First-principles data

With HSE06 on r²SCAN geometries, we obtain for an O atom (bonded to 1 In, 1 Ga and 1 Zn; 2.99 Å from the defect) at interstitial H (charge -1; as H on metal; nearest metals Zn at 1.7 Å, Zn at 1.7 Å, Ga at 3.3 Å, Zn at 3.5 Å and In at 3.7 Å) in low-density a-InGaZnO4 model with ρ = 5.53 g·cm⁻³ (remark: such values missed their lab check; a learned potential made the glass; usually not the lowest form at this charge) a quadrupole coupling C_Q of ¹⁷O of 4.33 MHz.